* hafnium titanium phosphide HfTiP in P-62m, [11-20] axis strained uniaxially by +1%: r²SCAN density of states N(E) averaged over approximately EF ± 0.2 eV 0.868 states/eV per atom, E_strain 1.190 meV atom⁻¹, longitudinal stress in uniaxial tension (+) or compression (−) 2.319 GPa
* Pt-Sn compound Pt3Sn in Fm-3m: HSE06 density of states N(E) averaged over approximately EF ± 0.2 eV 0.348 states/eV per atom, mean carrier speed at the Fermi energy 10.19 10⁵ m/s
* ordered ZrS1.5Se0.5 in Fmm2, external pressure of 12 GPa: HSE06+D3(BJ) density of states N(E) averaged over approximately EF ± 0.2 eV 0.209 states/eV per atom
* CrCo2Te4 in C2/m, on the lattice of CrRh2Te4: PBEsol density of states N(E) averaged over approximately EF ± 0.2 eV 0.566 states/eV per atom, spin polarisation near the Fermi level 40.72 %, max. atomic spin moment ms 2.994 μB
* Ag-Au-Ni-Sn compound AgAuNiSn in P3m1, external pressure of 5 GPa: r²SCAN density of states N(E) averaged over approximately EF ± 0.2 eV 0.349 states/eV per atom
* Ni-Ag-Al compound NiAg4Al5 in P3m1, -3% (0001) biaxial strain, out-of-plane dimension fixed: PBEsol density of states N(E) averaged over approximately EF ± 0.2 eV 0.361 states/eV per atom, E_strain 23.34 meV atom⁻¹, mean biaxial stress (tension positive) -8.709 GPa
* Mn-Ni-Ga compound MnNi5Ga4 in P4/mmm, external pressure of 10 GPa: r²SCAN density of states N(E) averaged over approximately EF ± 0.2 eV 0.469 states/eV per atom, spin polarisation near the Fermi level -14.63 %, max. atomic spin moment ms 3.747 μB
* Pd-Ni-In-Bi compound PdNiInBi in P4mm: PBEsol density of states N(E) averaged over approximately EF ± 0.2 eV 0.420 states/eV per atom, mean carrier speed at the Fermi energy 5.628 10⁵ m/s
* Al4N3Sb in P-4m2: rSCAN density of states N(E) averaged over approximately EF ± 0.2 eV 0.296 states/eV per atom
* Hf-Ir-In compound Hf5IrIn4 in P4/mmm: r²SCAN density of states N(E) averaged over approximately EF ± 0.2 eV 0.633 states/eV per atom
* A15 V3Ir: LDA (VWN) density of states N(E) averaged over approximately EF ± 0.2 eV 0.687 states/eV per atom
* calcium ruthenium bismuth oxide Ca2RuBiO6 in C2/m: PBEsol density of states N(E) averaged over approximately EF ± 0.2 eV 0.267 states/eV per atom, spin polarisation near the Fermi level -30.46 %, max. atomic spin moment ms 1.801 μB
* iron silicide Fe5Si in Cmmm: PBEsol density of states N(E) averaged over approximately EF ± 0.2 eV 0.851 states/eV per atom, spin polarisation near the Fermi level 27.65 %, max. atomic spin moment ms 2.187 μB
* Pt-Ag-Ir compound PtAgIr6 in P4/mmm: PBEsol density of states N(E) averaged over approximately EF ± 0.2 eV 1.490 states/eV per atom, Voigt–Reuss–Hill shear modulus 141.9 GPa, VRH-averaged elastic modulus E 372.0 GPa, elastic modulus C11 481.2 GPa, elastic modulus C12 251.8 GPa, elastic modulus C13 251.4 GPa
* Sc-Ru-Ga compound Sc3Ru2Ga in P4/mmm: PBEsol density of states N(E) averaged over approximately EF ± 0.2 eV 0.496 states/eV per atom, Voigt–Reuss–Hill shear modulus 60.86 GPa, VRH-averaged elastic modulus E 157.0 GPa, elastic modulus C11 227.4 GPa, elastic modulus C12 78.88 GPa, elastic modulus C13 87.36 GPa
* hafnium gold fluoride HfAuF6 in Fm-3m: TPSS density of states N(E) averaged over approximately EF ± 0.2 eV 0.728 states/eV per atom
* Pd7AlGe2 in I4/mmm: BEEF-vdW density of states N(E) averaged over approximately EF ± 0.2 eV 0.315 states/eV per atom
* CuAl6 in C2/m: WC density of states N(E) averaged over approximately EF ± 0.2 eV 0.350 states/eV per atom
* scandium tantalum phosphide Sc4TaP5 in Immm: PBEsol density of states N(E) averaged over approximately EF ± 0.2 eV 0.271 states/eV per atom
* magnesium zirconium nitride MgZr2N in C2/m: WC density of states N(E) averaged over approximately EF ± 0.2 eV 0.732 states/eV per atom, mean carrier speed at the Fermi energy 2.909 10⁵ m/s
* tantalum gallium selenide Ta2GaSe2 in R-3m, (0001) biaxial strain, ε = +1.5%: r2SCAN+D3(BJ) density of states N(E) averaged over approximately EF ± 0.2 eV 0.436 states/eV per atom, E_strain 4.671 meV atom⁻¹, mean biaxial stress (tension positive) 2.470 GPa
* Co-Pt compound Co3Pt2 in P-3m1, (0001) biaxial strain, ε = +0.75%: SOGGA11 density of states N(E) averaged over approximately EF ± 0.2 eV 1.106 states/eV per atom, spin polarisation near the Fermi level -39.99 %, max. atomic spin moment ms 1.869 μB, E_strain 1.982 meV atom⁻¹, mean biaxial stress (tension positive) 3.276 GPa
* Hf-Fe compound HfFe5 in F-43m, (001) biaxial strain, ε = -1%: HSE06 density of states N(E) averaged over approximately EF ± 0.2 eV 0.209 states/eV per atom, spin polarisation near the Fermi level 33.24 %, max. atomic spin moment ms 3.127 μB
* platinum nickel silicide Pt2Ni3Si4 in P3m1: mBEEF density of states N(E) averaged over approximately EF ± 0.2 eV 0.428 states/eV per atom
* Ni2SiGe in Fm-3m, at 12 GPa: r²SCAN density of states N(E) averaged over approximately EF ± 0.2 eV 0.300 states/eV per atom, mean carrier speed at the Fermi energy 6.855 10⁵ m/s
* Co-Cu-Al compound CoCuAl2 in Cmme: r2SCAN+rVV10 density of states N(E) averaged over approximately EF ± 0.2 eV 0.104 states/eV per atom
* Pt-Cu-Al compound Pt2CuAl4 in I4/mmm: HSE06 density of states N(E) averaged over approximately EF ± 0.2 eV 0.228 states/eV per atom
* Fe-Co-Pt-Ni compound Fe2CoPt2Ni3 in Pmmm: r²SCAN density of states N(E) averaged over approximately EF ± 0.2 eV 0.421 states/eV per atom, spin polarisation near the Fermi level -28.36 %, max. atomic spin moment ms 3.224 μB
* iron cobalt silicide FeCo3Si2 in C2/m, external pressure of 2.5 GPa: HSE06 (remark: doubtful) density of states N(E) averaged over approximately EF ± 0.2 eV 0.094 states/eV per atom, spin polarisation near the Fermi level 100 %, max. atomic spin moment ms 3.315 μB
* Au-Cu compound AuCu in Pm-3m, (001) biaxial strain, ε = -1.2%: SG4 density of states N(E) averaged over approximately EF ± 0.2 eV 0.304 states/eV per atom, mean carrier speed at the Fermi energy 10.75 10⁵ m/s, mean biaxial stress (tension positive) 0.963 GPa
* tantalum niobium sulfide TaNbS in P4mm: N12-SX density of states N(E) averaged over approximately EF ± 0.2 eV 0.418 states/eV per atom
* W-Cu compound WCu8 in I4/mmm, constrained to the WNi8 lattice: HSE12 density of states N(E) averaged over approximately EF ± 0.2 eV 0.314 states/eV per atom